Calculated properties

cluster of 4 Sb atoms on Co(0001), lowest form found, unreacted with the surface by r2SCAN+rVV10 (remark: this method missed its lab check; a larger cell may hold a lower, longer shape) → energy gain per atom on clustering of isolated adatoms (positive if clustering is favorable) 0.08 eV, dissociation energy for loss of one atom as an isolated adatom 0.13 eV, average binding energy per atom of the supported cluster, free-atom reference (positive = bound) 4.06 eV, reaction energy for dissociation into adsorbed fragments of 2 and 2 atoms 0.14 eV
CoSi2 in Fm-3m, No. 225, chromium hopping between interstitial positions by RPBE on r2SCAN geometries → Cr magnetic moment in the lowest-energy configuration 1.49 μB
MgSiO3 in the amorphous state, reaction Si-O + H2 → Si-H + H-O of one molecule with one Si-O bond, at one 1.63 Å bond picked as typical, with the attacked Si bonded to 4 O, and the leaving O to 1 Si and 2 Mg at angles of 117° and 125° to the bond by PBE0-D3(BJ) on r2SCAN+rVV10 geometries (remark: barely checked against measurements; a learned potential made the glass; other bonds change too; probably about 0.2 eV too low, to judge by coupled cluster on molecules; the search is unsure in glasses with a metal; the highest of 3 saddles; includes the molecule's move from another atom, where it may react more easily; a higher saddle may lie on the way) → activation energy relative to the molecule's lowest-energy state next to the bond 2.07 eV
a free-standing (101) film of 6 cation layers cut from anatase (I41/amd) TiO2, 2×1 cell, bare, doped with 1 Ba for Ti and 1 O vacancy per 39 Å² cell, dopants in the second cation layer by r2SCAN on r2SCAN+rVV10 geometries (remark: not checked against measurements) → solution energy (taking up rock-salt BaO and giving off rutile TiO2) 0.302 eV per Ba, dopant-induced shift in the vacuum-level step ΔE_vac (dopant side minus far side) 0.29 eV
wurtzite AlN in P63mc, No. 186, substitutional sulfur impurity at the nitrogen site paired with a substitutional boron impurity at the aluminum site, charge 0, spin 1/2, about Cs symmetry, nucleus: B with 3 N at 1.60 to 1.61 Å, part of the defect and with the most spin by HSE06 (remark: this charge is never the stable one; in a test radical the isotropic part was over 25% off the all-electron value) → isotropic ¹¹B hyperfine coupling constant 89.5 MHz, axial part b of the boron-11 hyperfine tensor (where A∥ = a + 2b) 33.3 MHz
t-HfO2:Mg (P42/nmc) with 6.25% Mg on the cation sublattice and 3.12% charge-compensating V_O on the O sublattice, clamped to the polar phase's (001) plane at -2% biaxial strain, in its own lowest orientation, one quasi-random Hf30Mg2O62 cell by PBEsol (remark: the same calculation in r2SCAN+rVV10 missed its lab check; the tetragonal cell is distorted, and is tetragonal only on average) → orientationally averaged static dielectric constant, clamped cell 30.9, static ε33^S/ε0 (axis 3 along both the film normal and the fourfold axis) 20.6, lowest principal static dielectric constant at constant strain 20.5, intermediate principal static dielectric constant at constant strain 32.9, highest principal component of the static clamped-strain permittivity 39.4
polar orthorhombic (Pca21) ZrO2 with Lu on 6.25% of the cation sites and compensating vacancies on 1.56% of the O sites, (111) film at -2% biaxial strain, one quasi-random Zr30Lu2O63 cell, uniform polarization reversal with the polar and spacer layers swapping roles by LDA (remark: the same calculation in r2SCAN+rVV10 missed its lab check; real films switch at far lower fields) → intrinsic coercive field from the maximum slope of the switching path, forward 11.4 MV/cm, intrinsic coercive field for backward switching, from the steepest slope of the energy path 8.9 MV/cm
reaction Ru(tmm)(CO)3(g) + AlH(CH3)2(g) → RuAl(s) + 2 CH3CCH(g) + 3 CO(g) + 5/2 H2(g), tmm: trimethylenemethane by CCSD(T) with measured sublimation enthalpies and rev-vdW-DF2's formation energy of the solid → enthalpy of reaction at 298 K 3.20 eV
gaseous MoS3, name: molybdenum trisulfide by G0W0@ωB97X-D3(BJ)//ωB97X-D3(BJ) (remark: not checked against measurements) → BE of occupied level 7 (levels counted from the highest, degeneracies grouped) 20.6 eV, BE of occupied level 8 (levels counted from the highest, degeneracies grouped) 21.0 eV
TiSi in Pnma, No. 62, iron diffusing by the vacancy mechanism, on Ti's site, paired with a vacancy of Ti, axes b < c < a by r2SCAN (remark: not checked against measurements; activation energies built on it missed their lab check) → Em along [010] 3.15 eV, upper limit on the migration energy for diffusion in all three dimensions 3.65 eV, highest saddle-point energy for solute jumps, relative to the most stable solute–vacancy pair 2.44 eV
non-crystalline In-Ga oxide of metal composition In:Ga = 1:5, O atom (bonded to 1 In and 2 Ga; 2.77 Å from the defect) at interstitial H (charge -1; as H on metal; nearest metals Ga at 1.6 Å, Ga at 2.9 Å, In at 3.4 Å, In at 3.4 Å and Ga at 3.5 Å) by r2SCAN (remark: such values missed their lab check; a learned potential made the glass; usually not the lowest form at this charge) → ¹⁷O quadrupolar coupling constant C_Q 5.08 MHz, ηQ 0.67
splitting of SiHCl3* into SiHCl2* and Cl* on Si-terminated RhSi(011) in the MnP structure type, indexed with b < a < c, precovered by 12.6 Si per square nanometre, 1.58 nm² cell by harmonic transition-state theory on optB88-vdW//rev-vdW-DF2 (remark: the same calculation in rev-vdW-DF2 missed its lab check on clean surfaces' barriers; the search may have missed a lower arrangement of the layer; the saddle is mainly another motion than the bond's breaking) → log10 of the forward rate constant in s⁻¹ at 200 °C 8.0, log10 of the forward rate constant in s⁻¹ at 300 °C 8.7, log10 of the forward rate constant in s⁻¹ at 400 °C 9.3, base-10 logarithm of the reactive sticking coefficient at 300 °C -2.7
amorphous SiO2 after drying (1.4 free OH/nm², with strained, exposed Si), band of the bend of OH bonded to Si (one mode per cell) at the reacting site before the step O-H* + SiMe3(NMe2) → O-SiMe3* + HNMe2, 1.5 nm² cell by rev-vdW-DF2 (remark: such values missed their lab check in r2SCAN+rVV10; one small patch, and a learned potential made the glass) → harmonic vibrational wavenumber ν̃ 835 cm-1
As2Se3 in C2/m, Be on As's site, on the 4i site with 6 Se neighbours at a mean 2.68 Å, with the pure elements as reservoirs by rev-vdW-DF2 with HSE06 band edges (remark: not checked against measurements) → ΔHf (EF = E_VBM + Eg/2) -0.65 eV, lowest-formation-energy charge state at midgap -1 e
amorphous Ga2O3, interstitial H (charge 0; as a hydroxyl; nearest metals Ga at 2.1 Å, Ga at 2.4 Å, Ga at 2.6 Å, Ga at 2.9 Å and Ga at 3.4 Å) by HSE06 (remark: not checked against measurements; a learned potential made the glass) → −U/2 with U = E(q+1) + E(q−1) − 2E(q), positive if this form is never stable, counting only the hydride at -1 1.21 eV
CO2 on O-precovered Ir(211) (5.5 O/nm²), 1.09 nm² cell by rev-vdW-DF2 (remark: this method missed its lab check on clean surfaces) → adsorption energy (negative values indicate binding) -0.25 eV